DFT results

Within rev-vdW-DF2, rhombohedral NiTiCl6 [R3, #146] (remark: doubtful) is found to have an electron band mass of 5.09 m₀. monoclinic ordered MoS1.5Se0.5 [P21/m, #11] was studied in rev-vdW-DF2 (remark: doubtful), where its electron band mass equals 0.60 m₀.